DFT results

(101) surface of α-cristobalite SiO₂ with 4.9 Q³ silanols/nm², band of the O-H stretch of weakly hydrogen-bonded OH bonded to Si (the higher in wavenumber of 2 such; one mode per cell) at the reacting site before the step O-HfBr3* + H → O-HfBr2* + HBr (earlier: HfBr4 binds at O-H and loses Br as HBr), in-plane cell area of 1.6 nm² / DFT-PBEsol (remark: such values missed their lab check in r2SCAN+rVV10) / ν̃_harm 3534 cm^-1